Computed values

Crystal	System	Method	Result
AFE Pbca HfO2 containing substitutional N (3.12% of anion sites) and compensating O vacancies (1.56% of O sites)	in-plane lattice fixed to that of the (111)-oriented polar phase under +2% biaxial strain, own lowest-energy orientation, Hf32O61N2 supercell	r2SCAN+rVV10	Bader charge of Hf (average) 2.72 e; Bader charge of O (average) -1.37 e; Bader charge of N (average) -1.74 e
wurtzite AlN with Be on 25% of the cation sites and Hf on 25% of the cation sites	stress-free, one quasi-random Al24Be12Hf12N48 cell	r2SCAN+rVV10	Bader charge of Hf (average) 2.35 e